Computed values

compound	symmetry	system	method	remark	result
Mg2 Nb2 O7	P-1	neutral Mg-on-Nb antisite (Mg_Nb) (6-fold site), 44 atoms per supercell	r2SCAN+D3(BJ)-ATM	-	total spin moment m_s of the cell 3 μ_B; maximum local spin moment 1.295 μ_B
Co1 P2 Ru1	P2_1/m	-	r2SCAN+rVV10	-	formation energy -0.58 eV atom⁻¹
Co4Cu3Ag3Al4	P-1	-	MACE-MPA-0 (machine-learned potential)	-	incompressibility 121 GPa
Ga1 La2 Te1(11-20) slab	R-3m	8.6 Å thick	r2SCAN meta-GGA	-	mean nearest-neighbour (NN) spacing 2.940 angstrom; slab thickness between the outermost nuclei 7.338 angstrom; minimum nearest-neighbour distance 2.711 angstrom
CrIr2Zn	P4/mmm	(110) surface, 9.6 Å film	HSE06 hybrid DFT	-	WF 5.00 eV
Hf3Rh2CuGaAl2	Amm2	-	DFT (PBEsol)	-	formation energy -0.72 eV atom⁻¹
Ag2 Ca3 Ge4	C2/m	-	r2SCAN meta-GGA	-	density of states N(E) averaged over approximately E_F ± 0.2 eV 0.376 states/eV per atom
Ni5 Sc4 Zn1	P4/mmm	-	HSE06 hybrid DFT	doubtful: it includes the strain energy of another functional's geometry	formation energy -0.45 eV atom⁻¹
Mg3 Y1	Pm-3m	neutral Mg vacancy defect (v_Mg), 32 atoms per supercell	LAK	-	density of states N(E) averaged over approximately E_F ± 0.4 eV 0.686 states/eV per atom
Cd2 S1 Se2 Zn1(110) slab	Cmc2_1	12.4 Å thick	SevenNet-0 (machine-learned potential)	-	surface energy γ 0.64 J m⁻²
Na1 O2 Pr1	I4_1/amd	-	r2SCAN-L	-	maximum local spin moment 1.902 μ_B
Ti3Ni	Cmcm	(001) surface, 8.2 Å film	r2SCAN meta-GGA	-	mean nearest-neighbour (NN) spacing 2.450 angstrom; slab thickness between the outermost nuclei 6.094 angstrom; minimum nearest-neighbour distance 2.355 angstrom
Au1 Cs1 H3(100) slab	I4/mmm	9.3 Å thick	HSEsol	-	theoretical bandgap 4.02 eV
C1 N4 Nb1 Zr4	R3m	neutral Zr vacancy defect (v_Zr) (site 4 of 4), 30-atom host supercell, chemical potentials taken from the elemental phases	HSE06 hybrid DFT	doubtful: it includes the strain energy of another functional's geometry	formation energy 5.31 eV
Ba4 Bi2 O1(100) slab	I4mm	13.0 Å thick	PBEsol+D3(BJ)	doubtful	WF 1.72 eV
Pd2 Sn1 Tm1(110) slab	Fm-3m	4.7 Å thick	r2SCAN meta-GGA	doubtful: the cell isn't fully relaxed	surface energy γ 0.72 J m⁻²
Lu2 O5 Ti1	C2/c	neutral Lu vacancy defect (v_Lu), 32 atoms per supercell	N12-SX	-	theoretical max. energy gap near E_F 1.936 eV; theoretical gap between the highest occupied and lowest unoccupied levels 1.109 eV; total spin moment m_s of the cell 3 μ_B; maximum local spin moment 0.712 μ_B
Ge3 Si1	Pmmn	neutral Si vacancy defect (v_Si), in the silicon-rich limit, using a cell of 32 atoms	HSE06 hybrid DFT	doubtful: it includes the strain energy of another functional's geometry	formation energy 3.37 eV
Bi1 In1	P4/nmm	-	BEEF-vdW	-	density of states N(E) averaged over approximately E_F ± 0.4 eV 0.354 states/eV per atom
Cu1 Hf1 Pd2(100) slab	I4/mmm	9.8 Å thick	HSE06 hybrid DFT	-	theoretical bandgap 0.00 eV
Ge1 S1 Y1(101) slab	P4/nmm	10.3 Å thick	DFT-LDA	-	WF 4.54 eV
Cd1 Mg2 Se4 Zn1(100) slab	I-42m	5.9 Å thick	HISS	-	theoretical smallest valence-to-conduction band gap at the same k-point 1.985 eV
Cr1 Pd1 Pt2	P4/mmm	-	r2SCAN meta-GGA	-	density of states N(E) averaged over approximately E_F ± 0.4 eV 1.149 states/eV per atom; spin polarization P close to the Fermi level 44.62 %; maximum local spin moment 3.239 μ_B
Au1 In2 Sc3(110) slab	P4/mmm	9.4 Å thick	HSE06 hybrid DFT	-	WF 3.87 eV